Simulation summary

* AlB$_{3}$N$_{4}$ (Cm), -0.8% uniaxial strain along [100]: RS-DDH theoretical band gap E$_{g}$ 4.23 eV
* RbYTe2 (R3m): GGA-PBEsol wavenumber of the lowest-lying optical phonon at the Brillouin zone centre (negative if imaginary) 63.58 cm-1, ε$_{∞}$ (isotropic average) 6.775, static refractive index n(0) averaged over directions 2.603
* CuTlSe$_{2}$ (P$\bar{4}$m2), on the lattice of CuInSe2: ωB97X theoretical band gap E$_{g}$ 3.60 eV
* InGa$_{3}$P$_{3}$Sb (R3m), +1% biaxial strain in the (0001) plane, other dimensions held: r²SCAN wavenumber of the lowest-lying optical phonon at the Brillouin zone centre (negative if imaginary) 46.14 cm-1
* BaCoS$_{2}$O$_{8}$ (C2/m): MGGAC largest atomic spin magnetic moment 2.801 μ_B
* In$_{2}$AlN$_{3}$ (Cmc2$_{1}$): PET-OMAD-S (machine-learned potential) directionally averaged lattice thermal conductivity κ$_{L}$ at 300 K 42.37 W/m·K, κ$_{l}$,avg (300 K, no isotope scattering) 42.66 W/m·K
* AgBC4P3N (R3m): HSE06+BSE binding energy E$_{bind}$ of the lowest momentum-direct exciton 1.685 eV, lowest optically allowed excitonic transition energy 2.799 eV
* Be$_{3}$ZnSe$_{3}$Te (Pm): GGA-PBEsol ΔH$_{f}$ -0.59 eV per atom
* K2AcLuSe4 (P2/m): DSH theoretical lowest direct bandgap 3.759 eV
* Co$_{2}$AlNi$_{2}$ (C2/m): GGA-PBEsol average volume per atom 10.8 Å³ per atom
* TaCuSn (P6$_{3}$/mmc): HISS density of states within about 0.2 eV of the Fermi energy 0.558 states/eV per atom
* laitakarite (Bi$_{4}$Se$_{3}$), +3% biaxial strain in the (0001) plane: r2SCAN+D3(BJ) (0001) out-of-plane strain -3.958 %